{"formula": "surface step AlH(CH3)Cl* → AlHCl* + CH3* on aluminum/copper-terminated θ-CuAl2(101)", "xc": "harmonic transition-state theory on optB88-vdW//rev-vdW-DF2", "remark": "the same calculation in rev-vdW-DF2 missed its lab check on barriers", "log10 of the forward rate constant in s⁻¹ (200 °C)": 6.6, "log10 of the forward rate constant in s⁻¹ (300 °C)": 7.7, "log10 of the forward rate constant in s⁻¹ (400 °C)": 8.4, "log10 of the backward rate constant in s⁻¹ (300 °C, per site at unit coverages)": 8.6, "log10 of the reaction probability per collision from the gas (300 °C)": 0.0}
{"formula": "monoclinic HfO2", "sg": "P21/c", "case": "Hf-site Os, charge -1, spin 1/2, about C1 symmetry, nucleus: O with 1 Os at 2.01 Å and 2 Hf at 2.03 to 2.07 Å, 2.01 Å from the atom with the most spin", "xc": "HSE06", "principal ¹⁷O hyperfine value (smallest in size) [MHz]": 2.24, "principal ¹⁷O hyperfine value (middle in size) [MHz]": 5.03, "principal ¹⁷O hyperfine value (largest in size) [MHz]": -12.1, "core-polarization part of the isotropic ¹⁷O hyperfine coupling [MHz]": 2.42}
{"formula": "SiH3CH3/Mo3Si(110) (Si termination, PF3 precoverage 3.7 nm⁻²)", "case": "slab cell with a surface area of 1.35 nm²", "xc": "rev-vdW-DF2", "remark": "the layer rearranges into a higher form than its reference, and a lower one may exist", "shortest bond from adsorbate Si to surface Mo [Å]": 2.66, "shortest bond from adsorbate Si to surface Si [Å]": 2.72, "shortest bond from adsorbate H to surface Mo [Å]": 1.79, "C-H bond length within the adsorbate [Å]": 1.10, "C-Si bond length within the adsorbate [Å]": 1.88, "longest Si-H bond length within the adsorbate [Å]": 1.73}
{"formula": "AlN", "case": "Al-site Pd, μ_tot(q = +2) = 1 μB, μ_tot(q = +1) = 2 μB", "xc": "DD-r²SCAN", "transition level above valence band (+2/+1) [eV]": 0.54, "transition level below conduction band (+2/+1) [eV]": 6.11}